First-principles data

r2SCAN run on polar orthorhombic (Pca21) ZrO2 with La on 3.12% of the cation sites, Y on 3.12% of the cation sites and compensating vacancies on 1.56% of the O sites, stress-free, one quasi-random Zr30LaYO63 cell (remark: not checked against measurements) finished: Hill average of the bulk modulus, KH = 194 GPa, GH = 98 GPa
LAK on r2SCAN geometries run on amorphous In-Ga-Zn oxide (In:Ga:Zn = 2:1:1), O atom (bonded to 4 In; 3.28 Å from the defect) at interstitial H (charge +1; as a hydroxyl; nearest metals Zn at 2.5 Å, Ga at 2.5 Å, In at 2.6 Å, Ga at 2.7 Å and In at 2.8 Å) (remark: such values missed their lab check; a learned potential made the glass) finished: NQCC C_Q for ¹⁷O = -2.92 MHz
HSE06 on r2SCAN+rVV10 geometries run on Dy-substituted polar orthorhombic HfO2 with Dy on 12.5% of cation sites and 3.12% of the O sites vacant to compensate it, fully relaxed at zero stress, one Hf28Dy4O62 special quasirandom structure, uniform switching path that exchanges the polar and spacer layers (remark: 4f levels left out) finished: calculated VBM–CBM gap (at the transition state) = 5.48 eV
a collision-limit estimate on ωB97M(2)//PBE0-D3(BJ) run on gas-phase reaction [Y(NEt2)3]2 → 2 Y(NEt2)3 (remark: not checked against measurements) finished: log10 of an upper bound on the high-pressure rate constant in s⁻¹ at 200 °C = -4.0, log10 of an upper bound on the high-pressure rate constant in s⁻¹ at 300 °C = 0.2, log10 of an upper bound on the high-pressure rate constant in s⁻¹ at 400 °C = 3.2